Computed values

NiAg2Cu2Ir2 (P1), P1 order with 46% unlike pairs by WC (remark: doubtful: it includes the strain energy of another functional's geometry) => energy relative to the Cm order with 82% unlike pairs -103.5 meV/atom
YSO (P1), Cm order with 64% unlike pairs by RPA@r2SCAN (remark: doubtful: it includes the strain energy of another functional's geometry) => energy relative to the Cm order with 82% unlike pairs 40.08 meV/atom